First-principles data

[r2SCAN] trigonal Mg-Pd-Ga compound Mg3Pd4Ga2 (#164), +2.4% biaxial strain in the (0001) plane: strain normal to the (0001) plane = -1.691 %
[HSE06] rhombohedral SrB2S4 (#148), +3% biaxial strain in the (0001) plane: strain normal to the (0001) plane = -2.082 %
[r2SCAN] In5GaSb5As (P3m1), -0.75% biaxial strain in the (0001) plane: strain normal to the (0001) plane = 0.414 %
[PBEsol] Ni2Cu (P-3m1), +1.5% biaxial strain in the (0001) plane: strain normal to the (0001) plane = -0.960 %
[rev-vdW-DF2] MnTe2 (R-3m), -0.8% biaxial strain in the (0001) plane: strain normal to the (0001) plane = 0.870 %
[PBEsol] trigonal Nb-Co compound Nb2Co (#164), -1% biaxial strain in the (0001) plane: strain normal to the (0001) plane = 1.080 %
[HSE06] trigonal cadmium mercury zinc telluride (Cd3Hg2ZnTe6) (#156), +2.4% biaxial strain in the (0001) plane: strain normal to the (0001) plane = -1.575 %
[r2SCAN] trigonal tantalum molybdenum nitride (Ta3MoN2) (#156), -3% biaxial strain in the (0001) plane: strain normal to the (0001) plane = 3.995 %
[PBEsol] rhombohedral cobalt indium titanium oxide (CoIn2TiO6) (#146), +0.75% biaxial strain in the (0001) plane: strain normal to the (0001) plane = -0.792 %
[HSE06] rhombohedral Be2Mg3Se2Te3 (#160), -1% biaxial strain in the (0001) plane: strain normal to the (0001) plane = 0.579 %
[r²SCAN+D3(BJ)] hexagonal NbW3S4Se4 (#187), -3% biaxial strain in the (0001) plane: strain normal to the (0001) plane = 1.397 %
[HSE06] rhombohedral cadmium zinc selenide (Cd5Zn2Se7) (#160), +0.5% biaxial strain in the (0001) plane: strain normal to the (0001) plane = -0.389 %
[PBEsol] hexagonal Pd-Co compound Pd3Co (#194), +0.75% biaxial strain in the (0001) plane: strain normal to the (0001) plane = -0.643 %
[r2SCAN] rhombohedral In3Ga4SbAs6 (#160), -2% biaxial strain in the (0001) plane: strain normal to the (0001) plane = 1.018 %
[r2SCAN] rhombohedral titanium vanadium chromium carbide (TiV2CrC4) (#160), +1.5% biaxial strain in the (0001) plane: strain normal to the (0001) plane = -0.945 %
[r²SCAN+rVV10] trigonal ordered W0.5Mo0.5Se0.75Te1.25 (#156), -1.5% biaxial strain in the (0001) plane: strain normal to the (0001) plane = 0.759 %
[HSE06+D3] rhombohedral ScSiSe3 (#148), +1.5% biaxial strain in the (0001) plane: strain normal to the (0001) plane = -0.836 %
[r²SCAN+D3(BJ)] hexagonal titanium molybdenum sulfide (TiMoS4) (#187), +2% biaxial strain in the (0001) plane: strain normal to the (0001) plane = -0.748 %
[PBEsol] InAlS3 (R3c), +1% biaxial strain in the (0001) plane: strain normal to the (0001) plane = -0.748 %
[r2SCAN] hexagonal calcium zinc silicide (CaZnSi) (#194), -0.75% biaxial strain in the (0001) plane: strain normal to the (0001) plane = 0.670 %
[r2SCAN] rhombohedral Sc-Au-Cd compound Sc2Au2Cd3 (#166), -3.6% biaxial strain in the (0001) plane: strain normal to the (0001) plane = 3.422 %
[PBEsol] rhombohedral Ba6Re2N6O (#148), +0.8% biaxial strain in the (0001) plane: strain normal to the (0001) plane = -0.652 %
[r²SCAN+D3(BJ)] HfSnS2Te2 (P-3m1), -2% biaxial strain in the (0001) plane: strain normal to the (0001) plane = 1.378 %
[PBEsol] hexagonal cesium manganese bromide (CsMnBr3) (#194), +1% biaxial strain in the (0001) plane (remark: not the ground state): strain normal to the (0001) plane = -0.280 %